{"compound": "InGa5ScSb7 (indium gallium scandium antimonide)", "space_group": "R3m", "method": "DFT-PBEsol", "formation enthalpy [eV atom⁻¹]": -0.1}
{"compound": "Pb3Se2Te", "space_group": "Imm2", "system": "cell parameters taken from Hg3Se2Te", "method": "DFT-PBEsol", "computed lowest direct band-gap energy E_dir [eV]": 0.631}
{"compound": "infinite-layer LaNiO2", "system": "biaxially strained by -2.4% in the (001) plane", "method": "DFT-PBEsol", "strain component in the direction normal to (001) [%]": 1.705}
{"compound": "intermetallic Pd3Cu", "space_group": "Pm-3m", "method": "HISS", "computed electronic band gap [eV]": 0.0}
{"compound": "Mg2SnGeAsP3", "space_group": "P1", "method": "DFT-HSE06", "computed electronic band gap [eV]": 2.1}
{"compound": "Ru3As2 (ruthenium arsenide)", "space_group": "P-3m1", "method": "SevenNet-0 (machine-learned potential)", "lowest zone-center optical phonon frequency (negative if imaginary) [1/cm]": 60.79}
{"compound": "Ca2HgNSb", "space_group": "P4/mmm", "method": "DFT-PBEsol", "cell volume per atom [Å³ per atom]": 21}
{"compound": "Zr4C2TeSe", "space_group": "P-6m2", "method": "DFT-PBEsol", "cell volume per atom [Å³ per atom]": 17}